First-principles data

## ordered Cd$_{0.25}$Zn$_{0.75}$S$_{0.25}$Te$_{0.75}$ [Pm], neutral S$_\text{Te}$ (site 1 of 3), 32-atom supercell, elemental reference states
PBEsol results
ΔE$_{f}$: -0.50 eV

## Al3B2P3As2 [R3m], neutral Al-on-B antisite (next to 1 P), 70-atom cell, from the pure elements
PBEsol results
ΔE$_{f}$: -0.96 eV

## La6P5S [C2/m], neutral P vacancy (site 3 of 3), 36-atom cell, from the pure elements
r2SCAN+SOC results
remark: doubtful: it includes the strain energy of another functional's geometry
ΔE$_{f}$: 3.94 eV

## Mg2Zn2Se3Te [Cm], neutral Mg vacancy (site 1 of 2), 32-atom cell, from the pure elements
PBEsol results
ΔE$_{f}$: 4.31 eV